DFT results

Q: What does GGA-PBEsol give for BaSrHf2O6 (space group P4/mmm, tetragonal) (P4/mmm atomic arrangement with 67% mixed pairs)?
A: The mean atomic volume is 14.0 Å³/atom.